Computed values

crystal, space group, experimental value, functional, theoretical band gap [eV]
baddeleyite-type TiO2, P21/c, TiO2 (phase not stated): band gap = 3.0 eV (bulk), HSE06 hybrid DFT, 3.93